Simulation summary

Pd5CuAl4 (P4/mmm) by r²SCAN (remark: metallic, and in good metals electrons carry most of the heat) -> Pugh's ductility index (B/G) 3.51, longitudinal wave velocity 5.32 km s⁻¹, transverse sound velocity 2.42 km s⁻¹, mean sound speed 2.73 km s⁻¹, Debye temperature θD 337 K, glass limit of κ_lat 0.97 W m⁻¹ K⁻¹
Al₄Cu₃Ru (P4/mmm, #123) by r²SCAN (remark: metallic, and in good metals electrons carry most of the heat) -> Pugh's ductility index (B/G) 2.47, longitudinal wave velocity 6.13 km s⁻¹, transverse sound velocity 3.15 km s⁻¹, mean sound speed 3.52 km s⁻¹, Debye temperature θD 446 K, glass limit of κ_lat 1.3 W m⁻¹ K⁻¹